1. 3C-SiC, Au on the Si site, 3C polytype, charge -2, spin 1/2, about Cs symmetry, nucleus: Si with 4 C at 1.82 to 1.90 Å, 1.82 Å from the atom with the most spin: r2SCAN on HSE06 geometries (remark: the isotropic part lacks core polarization) isotropic hyperfine interaction with the ²⁹Si nucleus 15.3 MHz, anisotropic part b of the silicon-29 hyperfine interaction (where A∥ = a + 2b) 0.23 MHz
2. SiO₂ (amorphous, surface OH: 4.1 nm⁻²), band of the rock of CH3 bonded to C (mixed with the rock of CH3 bonded to N; the lower in wavenumber of 2 such; one mode per cell) at the reacting site after the step O-H* + (O)2Hf(NEtMe)2* → (O)3Hf(NEtMe)* + HNEtMe (earlier: Hf(NEtMe)4 binds at O-H and loses NEtMe as HNEtMe, then the grafted group loses NEtMe as HNEtMe to another O-H), computational cell 1.5 nm² in area: DFT-PBEsol (remark: not checked against measurements; one small patch, and a learned potential made the glass; the product may have lower forms) surface-normal component of the infrared intensity per cell 40 km/mol